Simulation summary

[r2SCAN] SrGaSn in P63/mmc, (10-14) surface: workfunction = 3.69 eV
[r2SCAN] zirconium oxide Zr2O in #164, (01-13) surface plane: workfunction = 3.15 eV